First-principles data

Calculations on Ta3Ti3In2 (space group I4mm) with PBEsol yield a single-crystal elastic constant C33 of 177.3 GPa, a single-crystal elastic constant C44 of 90.70 GPa, a Poisson's ratio (Voigt–Reuss–Hill average) of 0.293, a longitudinal sound velocity vl (polycrystalline) of 4.607 km s⁻¹, a S-wave velocity of the polycrystalline material of 2.492 km s⁻¹ and a Debye temperature (elastic) of 316.3 K.